First-principles data

1. oxygen vacancy (V_O) in the vicinity of the β-Ga2O3(-201)/amorphous SiO2 interface, 1.7 Å into the β-Ga2O3 from interface 1, at a site bonded to 3 Ga: HSE06 hybrid DFT (remark: one site in one model; a metastable level; this method missed its lab check) ε(+1/0) above the β-Ga2O3 valence band maximum 2.84 eV, transition level below conduction band of β-Ga2O3 (+1/0) 1.35 eV, +1/0 trap level above the valence band edge of amorphous SiO2 3.69 eV, thermodynamic transition level (+1/0), energy below the conduction band minimum of amorphous SiO2 3.78 eV
2. N-doped amorphous In-Ga-O (one N_O, In:Ga = 1:5), at an O site originally bonded to Ga at 1.84 Å, Ga at 1.91 Å, Ga at 1.95 Å, Fermi level at the conduction band minimum, against ½N2 and ½O2: HSE06 (relaxed in HSE06) (remark: a learned potential made the glass; not checked against measurements, and a related check on crystals missed; one site in one model) E_f (q = +1) 5.87 eV, E_f (q = 0) 4.49 eV, E_f (q = -1) 3.15 eV